DFT results

With r2SCAN, we obtain for the (10-11) face of Au2Sn3 (R-3c, No. 167) (slab thickness = 11.7 Å) a computed energy gap of 0.0 eV.
With HSE06, we obtain for the (11-20) face of AsLaNZn (P63mc, No. 186) (slab thickness = 10.0 Å) a computed energy gap of 0.0 eV.
With r²SCAN+rVV10, we obtain for the (110) face of MoNiPdPt (P4mm, No. 99) (slab thickness = 3.8 Å) a computed energy gap of 0.0 eV.
Calculations on Ca2Ga2SrZn2 (R-3m, No. 166) with HSE06 yield a computed energy gap of 0.0 eV.
Calculations on the (010) face of BaF8Mo2 (Immm, No. 71) (slab thickness = 4.2 Å) with r²SCAN+D3(BJ) (remark: not the ground state) yield a computed energy gap of 2.1 eV.
Calculations on the (100) face of CNaNpO5 (Pmn21, No. 31) (slab thickness = 4.9 Å) with r2SCAN yield a computed energy gap of 1.8 eV.
With HSE03, we obtain for the (11-20) surface of KLi2AsBr6 (R-3) (13.4 Å film) a computed energy gap of 3.4 eV.
Calculations on the (100) face of AlGa2NP2 (I-4m2, No. 119) (slab thickness = 3.6 Å) with HISS yield a computed energy gap of 2.5 eV.